{"formula": "Pu₇AsCl₁₂", "sg": "R3̄, rhombohedral", "xc": "r2SCAN+U", "site-projected magnetic moment of As [μB]": -0.14}
{"formula": "PaPu2Zn6", "sg": "R-3m", "xc": "r²SCAN", "site-projected magnetic moment of Pa [μB]": 0.84, "site-projected magnetic moment of Pu [μB]": 4.97}
{"formula": "HfV₆Ga₆", "sg": "Immm, orthorhombic", "xc": "r²SCAN", "site-projected magnetic moment of Hf [μB]": -0.04}
{"formula": "Co₂NiZnN", "sg": "P4/mmm, tetragonal", "xc": "r²SCAN", "site-projected magnetic moment of Co [μB]": 1.34, "site-projected magnetic moment of Ni [μB]": 0.32, "site-projected magnetic moment of Zn [μB]": -0.05, "site-projected magnetic moment of N [μB]": 0.13}
{"formula": "SrPtPuO6", "sg": "P-31c", "xc": "r²SCAN", "site-projected magnetic moment of Pu [μB]": 2.14, "site-projected magnetic moment of O [μB]": -0.08}
{"formula": "CoBr₂·4H₂O", "sg": "P2₁/c, monoclinic", "xc": "r2SCAN+U+rVV10", "site-projected magnetic moment of Co [μB]": 2.61}
{"formula": "Ni2Rh4IrPt2", "sg": "C2/m", "xc": "r²SCAN", "site-projected magnetic moment of Ni [μB]": 0.96, "site-projected magnetic moment of Ir [μB]": 0.31, "site-projected magnetic moment of Pt [μB]": 0.20}
{"formula": "Ca2CrReO6", "sg": "P21/c", "xc": "r2SCAN+U", "site-projected magnetic moment of Cr [μB]": 2.29, "site-projected magnetic moment of Re [μB]": -0.84}